Simulation summary

Ti2Sn (space group P63/mmc), Be substituting for Sn, 1 in 12
functional: HSE06
remark: doubtful: the average over energy may be far from the value at the Fermi level itself, and can even change the other way
N(E) within ~0.4 eV of E_F: 0.478 states/eV per atom

Ca4 Ga2 N1 (space group I41/amd, tetragonal)
functional: HISS
N(E) within ~0.4 eV of E_F: 0.262 states/eV per atom

Nb4 O9 Sr2 Ta1 (space group P4/mmm, tetragonal), N substitutional on O (next to 2 Ta), site fraction 1/18
functional: PBEsol
N(E) within ~0.4 eV of E_F: 0.204 states/eV per atom

Mg2Pd3Pb (space group C2/m)
functional: r2SCAN
N(E) within ~0.4 eV of E_F: 0.353 states/eV per atom
modulus of rigidity (Hill average): 30.19 GPa
modulus of elasticity (Hill average): 82.75 GPa
Poisson's ratio from the Hill-averaged bulk and shear moduli: 0.370
v_L (polycrystal): 3.965 km/s
isotropic aggregate V_S: 1.799 km/s

IrPt2S6 (space group C2/m)
functional: vdW-DF-cx
N(E) within ~0.4 eV of E_F: 0.438 states/eV per atom

Cu1 O4 U1 (space group P21/c, monoclinic)
functional: OFR2
N(E) within ~0.4 eV of E_F: 0.402 states/eV per atom

P3 Rh4 Sr1 (space group P4/mmm, tetragonal), Se substitutional on P (4-fold site), site fraction 1/12
functional: HSE06
N(E) within ~0.4 eV of E_F: 0.249 states/eV per atom

Hf2PdNi9 (space group P4/mmm), neutral Ni vacancy (site 3 of 4), 48-atom cell
functional: r2SCAN
N(E) within ~0.4 eV of E_F: 0.775 states/eV per atom
spin polarization P close to the Fermi level: -47.15 %
total magnetization of the cell: 8.927 Bohr magnetons
maximum site-projected spin moment: 0.791 Bohr magnetons

N1 Pt1 Rh1 Sr2 (space group P4/mmm, tetragonal), P substitutional on N, site fraction 1/6
functional: GAM
N(E) within ~0.4 eV of E_F: 0.425 states/eV per atom

WTi2VC4 (space group R-3m)
functional: HSE06
N(E) within ~0.4 eV of E_F: 0.286 states/eV per atom

Ag1 Sc2 (space group C2/m, monoclinic)
functional: PBEsol
N(E) within ~0.4 eV of E_F: 1.482 states/eV per atom

Ag2 Cu4 Ni1 (space group I4mm, tetragonal), neutral Ni antisite on the Cu site (next to 12 Cu and 1 Ni), 35-atom supercell
functional: PBEsol
N(E) within ~0.4 eV of E_F: 0.513 states/eV per atom

Al2 Cu1 Zr1 (space group C2/m, monoclinic)
functional: r2SCAN+rVV10
N(E) within ~0.4 eV of E_F: 0.293 states/eV per atom

C3 N1 Nb6 (space group R3, rhombohedral)
functional: HSE06
N(E) within ~0.4 eV of E_F: 0.364 states/eV per atom

Au4 Ge4 La1 Y3 (space group C2/m, monoclinic)
functional: HSE06
N(E) within ~0.4 eV of E_F: 0.302 states/eV per atom

S3 Se1 V1 W1 (space group P3m1, trigonal), neutral vanadium vacancy defect (next to 3 S and 3 Se), 36-atom supercell
functional: vdW-DF
remark: doubtful: the cells may differ in a second way, such as a distortion that only some of them made, so their differences needn't come from the stated change
N(E) within ~0.4 eV of E_F: 0.300 states/eV per atom
spin polarization P close to the Fermi level: -3.67 %
total magnetization of the cell: 2.9 Bohr magnetons